Simulation summary

DFT (LDA) run on tetragonal YMn2B2 in I4/mmm finished: density of states within about 0.4 eV of the Fermi level = 0.686 states/eV per atom, spin polarisation near the Fermi level = 4.72 %, largest spin moment on one atom = 1.874 μB
PET-OMat-S (machine-learned potential) run on tetragonal ordered Pt3Si0.25Ge0.75 in P-42m finished: volume = 15.5 Å³/atom
HSE03 run on orthorhombic LaTa2N4 in Cmcm finished: density of states within about 0.4 eV of the Fermi level = 0.148 states/eV per atom
DFT (LDA) run on tetragonal MoCr3Rh4 in I4/mmm (remark: not the ground state) finished: density of states within about 0.2 eV of the Fermi level = 0.838 states/eV per atom, spin polarisation near the Fermi level = 5.57 %, largest spin moment on one atom = 0.539 μB
SevenNet-0 (machine-learned potential) run on (11-20) trigonal Cu2SnP2 surface in P-3m1, d_slab = 7.6 Å finished: surface energy = 0.57 J/m2
DFT-PBEsol run on orthorhombic Ca2BiAsO6 in Cmc21 finished: formation energy = -2.20 eV/atom
DFT-r2SCAN run on RuB2 in Pmmn, Zn substituting for Ru, 1 in 8 finished: substitution energy = 3.27 eV
DFT-r2SCAN run on monoclinic Si7C in Cm, B atom occupying a C lattice site (BC) (site 2 of 2), 1 out of 4 finished: density of states within about 0.4 eV of the Fermi level = 0.094 states/eV per atom
PET-OMAD-S (machine-learned potential) run on HfZr2TiN4 in P3m1, neutral Hf-on-Ti antisite, 32-atom cell, from the pure elements finished: formation energy = -0.33 eV
SevenNet-l3i5 (machine-learned potential) run on V4CrMo4 in C2/m finished: shear modulus (Hill average) = 46.25 GPa, Young's modulus (Hill average) = 129.9 GPa, highest zone-centre vibration of the computed cell = 257.8 cm⁻¹, energy of mixing from V4Mo5 and V4Cr5 in the C2/m structure = 5.892 meV/atom, Poisson's ratio (Hill average) = 0.404, longitudinal speed of sound in a polycrystal = 5.886 km/s
PET-OMAD-S+D3(BJ) (machine-learned potential) run on tetragonal AgAl2In3Se8 in P-4 finished: shear modulus (Hill average) = 20.26 GPa, Young's modulus (Hill average) = 52.80 GPa, highest zone-centre vibration of the computed cell = 391.3 cm⁻¹, energy of mixing from AgIn5Se8 and AgAl5Se8 in the P-42m structure = -4.808 meV/atom, Poisson's ratio (Hill average) = 0.303, longitudinal speed of sound in a polycrystal = 3.628 km/s
DFT-PBEsol run on (110) tetragonal TaRh2Ga surface in P4/mmm, d_slab = 4.1 Å finished: density of states within about 0.2 eV of the Fermi level = 0.699 states/eV per atom
r²SCAN+SOC run on LaRuGe3 in I4mm, (100) surface, 4.4 Å film finished: work function = 4.20 eV
r²SCAN+rVV10 run on tetragonal InGa5Al2N8 in P-42m, neutral interstitial Al (Al(i)), 32-atom cell, μi = μi(pure element) finished: formation energy = 6.35 eV
vdW-DF3-opt1 run on (11-20) hexagonal CaZnGe surface in P63/mmc, d_slab = 8.5 Å (remark: doubtful: it includes the strain energy of another functional's geometry) finished: surface energy = 1.15 J/m2
optPBE-vdW run on trigonal Ta3Nb2CrC6 in P3m1, Fe atom occupying a Cr lattice site (FeCr), 1 out of 4 finished: density of states within about 0.4 eV of the Fermi level = 0.385 states/eV per atom, spin polarisation near the Fermi level = 5.65 %, net spin moment of the cell = 6.982 μB, largest spin moment on one atom = 2.025 μB